When orthorhombic Ag3LaMg3Y2 [Amm2, #38] is calculated with hybrid DFT (HSE06) (remark: doubtful: it includes the strain energy of another functional's geometry), the ΔE_mix vs. P-62m MgLaAg and P-62m MgYAg is 4.759 meV atom⁻¹.